* 4-atom Sn nanocluster on the hydroxylated α-Al2O3(0001) surface carrying 15.3 bridging OH per nm², lowest in energy among the heaped or upright isomers: r²SCAN+rVV10 (remark: may include a change of the surface itself) shortest Sn-Sn distance within the cluster 2.77 Å, shortest distance to a surface O atom 2.34 Å, net Bader charge on the cluster 0.10 e, net Hirshfeld spin moment on the cluster 0.0 μB, adhesion energy against the free cluster frozen in this shape (positive if bound) 1.59 eV
* Sn_4 cluster adsorbed on bare tetragonal W2N(001) adopting the β-Mo2N structure, lowest in energy among the heaped or upright isomers: DFT-PBEsol (remark: the surface is metastable, as it has a lower form) shortest Sn-Sn distance within the cluster 2.83 Å, shortest distance to a surface N atom 2.45 Å, net Bader charge on the cluster -0.05 e, net Hirshfeld spin moment on the cluster 0.0 μB, adhesion energy against the free cluster frozen in this shape (positive if bound) 9.27 eV
* Sn ad-cluster of 2 atoms on Si(111) with full H termination, one H to each top Si atom, most stable of the structures adsorbed flat: r²SCAN+rVV10 shortest Sn-Sn distance within the cluster 2.81 Å, shortest distance to a surface H atom 1.98 Å, net Hirshfeld spin moment on the cluster 0.0 μB, adhesion energy against the free cluster frozen in this shape (positive if bound) 0.62 eV
* adsorbed tin cluster of 2 atoms on clean TiN(100), most stable of the structures adsorbed flat: r²SCAN+rVV10 shortest Sn-Sn distance within the cluster 2.98 Å, shortest distance to a surface N atom 2.21 Å, net Bader charge on the cluster -0.05 e, net Hirshfeld spin moment on the cluster 0.0 μB, adhesion energy against the free cluster frozen in this shape (positive if bound) 4.01 eV
* cluster of 3 Sn atoms on Cu(111), lowest in energy among the heaped or upright isomers: r²SCAN+rVV10 shortest Sn-Sn distance within the cluster 2.81 Å, shortest distance to a surface Cu atom 2.58 Å, net Bader charge on the cluster 0.39 e, net Hirshfeld spin moment on the cluster 0.0 μB, adhesion energy against the free cluster frozen in this shape (positive if bound) 4.77 eV